DFT results

- monoclinic ZrO2 (space group P21/c), H-H pair (H_{i}–H_{i}), charge +1, spin 1/2, about C1 symmetry, nucleus: Zr with 7 O at 2.04 to 2.32 Å, 4.0 Å from the atom with the most spin: PBEsol on HSE06 geometries (remark: hardly checked against measurements for such a metal; this charge is never the stable one; much of the isotropic part may be the PAW potential's error; the isotropic part is numerically unsure by about 3 MHz; the orbital term is left out, and may be large; the isotropic part lacks core polarization) a_iso(⁹¹Zr) 6.19 MHz
- HfZrO4 (space group Pc), vacancy of O, polar orthorhombic phase, Hf and Zr in alternate (001) planes, charge +1, spin 1/2, on the O site with 1 Hf and 2 Zr at a mean 2.11 Å, about C1 symmetry, nucleus: Zr with 6 O at 2.01 to 2.25 Å, 3.94 Å from the atom with the most spin: DD-PBE0 on HSE06 geometries (remark: the isotropic part is numerically unsure by about 3 MHz; the isotropic part lacks core polarization) a_iso(⁹¹Zr) -27.7 MHz